First-principles data

At the r2SCAN+rVV10 level, Zn4B6O13 [I-43m] shows a magnetic moment per atom of 0.00 μ_B/atom. At the GGA-PBEsol level, Nb2O5 [C2] shows a high-frequency dielectric constant of 5.81, a frequency of the softest optical mode at the Brillouin-zone center of 60 cm⁻¹, a maximum phonon frequency ω_max at Γ (with NAC) of 972 cm⁻¹, a largest principal value of Z*(Nb) of 10.02 e and a refractive index for light polarised along the slowest principal axis of 2.42. At the r2SCAN+rVV10 level, monoclinic Na4Al3BS8 [C2, monoclinic] shows a ΔHf of -1.27 eV/atom. At the GGA-PBEsol level, cubic Mg2RuRh [Fm-3m, cubic] shows a ΔHf of 0.01 eV/atom.